Computed values

When extra O atom at an interstitial site near the amorphous SiO2/amorphous InGaZnO4 interface (1.7 Å into the amorphous InGaZnO4 from interface 2, bonded to 1 O at charge +2, bonded to 1 Ga + 1 In + 1 Zn at charge -2) is calculated with HSE06 (remark: one site in one model; shallow levels aren't counted), the most stable defect charge state with the Fermi energy at the amorphous InGaZnO4 valence-band edge is 2 e and the thermodynamically stable charge state for EF at the a-InGaZnO4 CBM is -2 e.
When O vacancy in the vicinity of the a-InGaZnO4/a-HfO2 interface (6.5 Å into the amorphous InGaZnO4 from interface 2, at a site bonded to 1 Ga + 1 In + 1 Zn) is calculated with HSE06 (remark: one site in one model; shallow levels aren't counted; a nearby site is lower; a lower state of another sort isn't counted; a lower structure may be missing), the most stable defect charge state with the Fermi energy at the amorphous InGaZnO4 valence-band edge is 2 e and the thermodynamically stable charge state for EF at the a-InGaZnO4 CBM is 0.00 e.
When V_O + S near the interface of a-Al2O3 on a-InGaZnO4 (1.2 Å into the amorphous Al2O3 from interface 1) is calculated with HSE06 (remark: one site in one model; shallow levels aren't counted), the most stable defect charge state with the Fermi energy at the amorphous InGaZnO4 valence-band edge is 2 e and the thermodynamically stable charge state for EF at the a-InGaZnO4 CBM is 0.00 e.